* GaN, manganese-for-gallium substitution paired with an oxygen-for-nitrogen substitution, charge +1, spin 2, about Cs symmetry, nucleus: Ga with 4 N at 1.94 to 1.98 Å, 3.24 Å from the atom with the most spin: r2SCAN on HSE06 geometries ⁶⁹Ga quadrupole coupling constant 8.41 MHz, local spin population from Voronoi analysis 0.009 electrons